First-principles data

rev-vdW-DF2 gives the surface reaction MoF6* + Si* → MoF5* + SiF* on tetragonal MoSi2(110) with a mixed Mo/Si surface termination (remark: a lower path, on which other bonds change too, may exist; the barrier may be too low, as DFT didn't follow the whole path) a molybdenum-fluorine distance in the activated complex (bond being broken) of 2.53 angstrom, a forming F-Si bond distance at the TS of 1.95 angstrom, a TS imaginary mode frequency with a frozen slab (absolute value) of 98 cm⁻¹, a net Bader charge of the adsorbate at the transition state of -0.85 e and a ΔZPE‡ (forward) of -0.02 eV.
rev-vdW-DF2 gives the bond-breaking step MoF6* → MoF5* + F* on boron-precovered molybdenum (321), 16.2 B nm⁻² (1.11 nm² cell) (remark: the surface itself rearranges; the search may have missed a lower arrangement of the layer; DFT didn't follow the whole path) a molybdenum-fluorine distance in the activated complex (bond being broken) of 2.47 angstrom, a TS imaginary mode frequency with a frozen slab (absolute value) of 93 cm⁻¹, a net Bader charge of the adsorbate at the transition state of -1.62 e and a ΔZPE‡ (forward) of 0.01 eV.